BaTl₂Te₄ (space group P4/nbm, #125) was studied in r2SCAN+D3(BJ)-ATM, where its energy of formation equals -0.71 eV per atom.

Within hybrid DFT (HSE06), In3Al2P2As3 (space group R3m) is found to have an energy of formation of -0.44 eV per atom.